First-principles data

Calculations on ScGa2 (P6/mmm) with PET-MAD-S 1.6 (machine-learned potential) (remark: without LO-TO splitting) yield a highest zone-center phonon frequency of 260 cm-1. With TASK, we obtain for InGa3N3As (Cm) a density of states within about 0.2 eV of the Fermi level of 0.025 states/eV per atom.